DFT results

compound, space group, system, theory, remark, result, experiment
Fe3Co2Pd, P4/mmm, "(110) surface, 3.8 Å film", GGA-PBEsol, -, DOS within ~0.2 eV of EF 0.817 states/eV per atom; spin polarisation in the vicinity of the Fermi level -57.52 %; max. atomic spin moment ms 2.981 Bohr magnetons, -
Al3 Cu2, P-3m1, "arsenic at the copper position (As_Cu), 1 in every 12 substituted", HSE, -, DOS within ~0.4 eV of EF 0.231 states/eV per atom, -
Hf2 S5 Se1 Ti1, Cm, "2D sheet, 1 ML", SCAN+rVV10, -, E_form -1.6 eV/atom, -
Co3Se4, C2/m, -, r²SCAN, -, E_form -0.3 eV/atom, "Co0.75Se (alloy, γ): formation enthalpy = -71.4 kJ/mol (873 K result recalculated to 298 K with estimated heat capacity, isopiestic vapour pressure)"
(11-20)-oriented B4 Ta1 V1 surface, P6/mmm, film 6.1 angstroms in thickness, HSE12s, -, DOS within ~0.2 eV of EF 0.153 states/eV per atom, -
(100)-oriented Rh1 Sn1 Te1 surface, P21/c, film 11.8 angstroms in thickness, GGA-PBEsol, -, work function 4.9 eV, -
TaW2MoP4, P-6m2, "S substituting for P (next to 3 Ta and 3 W), 1 in 16", r²SCAN, -, energy of substitution 0.5 eV, -
Cl2 Pt1 Te1, -, "neutral antisite tellurium on the platinum sublattice (Te_Pt) in a sheet, supercell of 32 atoms", r²SCAN, -, z_max − z_min of the atomic positions 6.822 Å; mean outward relaxation of the nearest neighbours around the defect 0.344 Å; largest displacement magnitude among host-lattice atoms 0.723 Å, -
(010)-oriented Hg1 Mg1 S2 surface, Pmc21, film 7.0 angstroms in thickness, TASK, -, valence band maximum below the vacuum level 6.5 eV, -
Ag2 Cu5 Ni1 Ru4, Cm, -, PET-OMat-S (machine-learned potential), -, V/N 14 A^3/atom, -
(010)-oriented In2 Sc3 Se6 surface, C2/m, film 11.5 angstroms in thickness, r2SCAN+SOC, -, work function 5.1 eV, -
MnFe2Co2, P3m1, -, r²SCAN, -, DOS within ~0.4 eV of EF 1.235 states/eV per atom; spin polarisation in the vicinity of the Fermi level -35.94 %; max. atomic spin moment ms 2.786 Bohr magnetons, -
Ba5Ga5Sn, P-6m2, "Hg substituting for Ga (3-fold site), 1 in 20", SevenNet-0 (machine-learned potential), -, energy of substitution 0.2 eV, -
(11-20)-oriented C1 Ir1 V2 surface, R3m, film 7.1 angstroms in thickness, HSEsol, -, work function 4.2 eV, -
Ag1 Al1 Au1, Fmm2, -, HSE12s, -, theoretical bandgap 0.0 eV, -
(10-10)-oriented Br3 Fr1 Mn1 surface, P63/mmc, film 6.6 angstroms in thickness, HSE12s, not the ground state, valence band maximum below the vacuum level 6.2 eV, -